Computed values

Cs₃Li₂I₅ in Pnma, No. 62 by r²SCAN => mean atomic volume 45.4 Å3/atom
Y2Rh3AuHg2 in Pmmm, (010) surface by r2SCAN+rVV10 => E_surf 1.65 J/m^2
NiAs-type vanadium monotelluride by HSE => calculated energy gap 1.36 eV
Y2ZrN2S2 in P2/m by r2SCAN+rVV10 => mean atomic volume 18.1 Å3/atom
Fe₃GaO₆ in C2/m, No. 12 by r2SCAN+U => net magnetization 0.00 μB/atom
NiIn₂Te₄ in P-3m1, No. 164 by r2SCAN+rVV10 => net magnetization 0.00 μB/atom
Sr₃Co₂O₅Br₂ in Cmce, No. 64 by derived from the RPA on the spins' coupling (on r2SCAN+U's orbitals) => energy gain of the best antiparallel spin arrangement over parallel alignment in the random phase approximation 247 meV per magnetic atom
TaNb₂O₈ in C2/m, No. 12 by r²SCAN => average discharge voltage to a 0.05 V cutoff vs. Li metal 1.03 V, gravimetric Li capacity (0.05 V lower cut-off) 867 mAh/g, ΔV/V (Li half-cell, discharged to 0.05 V) 67 %
Mg₄VO₅ in R-3m, No. 166 by HSE => net magnetization 0.00 μB/atom
HfTiMnNiSi₂ in P31m, No. 157 by r2SCAN+rVV10 => largest atom-resolved magnetic moment 2.63 Bohr magnetons, magnetisation μ_0M 0.25 T, magnitude of the spin polarization at the Fermi level 11 %, magnetic energy difference ΔE = E_other − E_FM (lowest-energy other order) 5 meV per magnetic atom
GeTcS₃ in P2₁/c, No. 14 by vdW-DF-cx => ΔH_f -0.49 eV atom⁻¹
CrSeS(100) surface in C2/m, No. 12 by r2SCAN+rVV10 => vacuum work function 6.15 eV